Computed values

compound	system	functional	remark	result
dissociative electron capture by SiF2(OH)2 in the gas phase giving SiF2(OH) + OH⁻	-	B2GP-PLYP-D3(BJ)//ωB97X-D3(BJ)	not checked against measurements	thermodynamic threshold energy at 0 K 4.13 eV
gaseous Zr(SH)2	name: bis(sulfanyl)zirconium	binary-encounter-Bethe (BEB) theory on Hartree-Fock orbitals with an ωB97M-V threshold	not checked against measurements; Hartree-Fock's electronic state may differ from DFT's; a ground state's spin is unsure	total ionisation cross section σ_ion for 50 eV electrons 13.3 Å²; total ionisation cross section σ_ion for 70 eV electrons 13.3 Å²; total ionisation cross section σ_ion for 100 eV electrons 12.4 Å²; total ionisation cross section σ_ion for 200 eV electrons 9.24 Å²; total ionisation cross section σ_ion for 500 eV electrons 5.19 Å²; total ionisation cross section σ_ion for 1000 eV electrons 3.09 Å²